DFT results

α-cristobalite SiO2(101) with 4.9 single silanols per nm², band of the antisymmetric C-H stretch of CH3 bonded to C (2 modes per cell) at the reacting site after the step O-H* + Si(nPr)Cl3 → O-Si(nPr)Cl2* + HCl, 1.6 nm² cell
functional: rev-vdW-DF2
remark: the product may have lower forms
mean length of the stretching bonds: 1.102 Å

the aqueous conversion of [Bi(HO2)2(H2O)4]⁺ (roughly octahedral, singlet, ligand bound by 2 O, protonated at O ×2) to [Bi(HO2)2(H2O)5]⁺ (pentagonal bipyramidal, singlet, ligand bound by 2 O, protonated at O ×2), balanced by liquid water; ligand, in any protonation state: peroxide
functional: ωB97M-V/SMD//B3LYP-D4 with no outer waters
remark: not checked against measurements
standard Gibbs energy change at 25 °C: 14.8 kJ/mol

Ir adatom on Ir(1 ML)/Rh(111), pseudomorphic
functional: DFT (PBEsol)
remark: the added element's arrangement is assumed
distance to the nearest Ir atom (at its lowest site): 2.43 Å
height above the clean surface's outermost atom (at its lowest site): 1.85 Å
Bader charge (at its lowest site): -0.04 e
magnitude of its Hirshfeld spin moment (at its lowest site): 0.00 μB
energy in the hcp hollow less that in the fcc hollow: -0.015 eV

gaseous trichloro(methyl)silane (SiMeCl3), Si atom (bonded to C and 3 Cl), molecule in vacuo
functional: RPBE ΔSCF on r²SCAN+rVV10 geometries
core-level Si 2p3/2 binding energy (from the vacuum level, calibrated to one measured line): 108.93 eV
core-level Si 2p3/2 binding-energy shift (relative to Si bonded to 4 H in gaseous SiH4): 1.83 eV

Li/B co-substituted wurtzite ZnO with cation-site fractions of 16.7% Li and 16.7% B, fully relaxed, single Zn32Li8B8O48 SQS
functional: r²SCAN+rVV10
remark: not checked against measurements
static permittivity perpendicular to c (at fixed strain): 9.16
static permittivity along c (at fixed strain): 9.79

amorphous InGaZnO4 with a low mass density of 5.24 g cm⁻³, In atom (bonded to 6 O; 3.58 Å from the defect) at an O vacancy holding one H (charge -1; as H on metal; the missing O was bonded to 1 In, 1 Ga and 1 Zn; nearest metals Ga at 1.7 Å, Zn at 1.9 Å, Zn at 2.9 Å, In at 3.2 Å and In at 3.6 Å)
functional: r2SCAN meta-GGA
remark: not checked against measurements; a learned potential made the glass; it may ionize in a larger cell; metals trap two of the electrons, and in HSE06 such forms are almost never as stable as charge +1; without the cell's charged background, about 0.2 eV higher per unit of positive charge; with the core hole its sign may differ
initial-state In 1s binding-energy shift (relative to its element's mean in the defect-free film): -0.23 eV
initial-state In 1s binding-energy shift (relative to the same atom without the defect): 0.00 eV

dissociation of gaseous NH2OH into NH2 and OH, parent molecule: hydroxylamine
functional: PBE0-D3(BJ)//ωB97X-D3(BJ)
remark: not checked against measurements
bond dissociation energy at 0 K: 2.59 eV

monoclinic HfO2 in P2_1/c, substitutional C impurity at the O site, charge -2, on the O site with 4 Hf at 2.14 to 2.25 Å, atom: Hf with 6 O at 2.08 to 2.31 Å and 1 C at 2.10 Å, 2.1 Å from the defect
functional: HSE06 ΔSCF on r²SCAN geometries
remark: such values missed their lab check, which had only other elements; the frozen core may make Hf's shifts 10 to 20% too large
core-level Hf 4f binding-energy shift (relative to the perfect crystal): -1.52 eV